Calculated properties

At the rev-vdW-DF2 level, the band of the bend of SiH bonded to three Si (4 modes per cell) at the reacting site before the step PH3(g) → PH2* + H* (at two bonded surface atoms (bare Si and bare Si)) on otherwise hydrogen-covered silicon (110) face (cell area 1.3 nm²) (remark: not checked against measurements) shows an IR band intensity per simulation cell (electric field along the surface normal) of 2.2 km/mol.
At the rev-vdW-DF2 level, the band of the rock of CH3 bonded to C (mixed with the skeletal bend at C bonded to three C and N; the 4th highest in wavenumber of 4 such; one mode per cell) at the reacting site after the step O-H* + Mo(NtBu)2(NMe2)2 → O-Mo(NtBu)2(NMe2)* + HNMe2 on α-cristobalite SiO2(101) with 4.9 single silanols per nm² (1.6 nm² cell) (remark: not checked against measurements; the product may have lower forms; less sure, as it couples to atoms that were held) shows an IR band intensity per simulation cell (electric field along the surface normal) of 0.1 km/mol.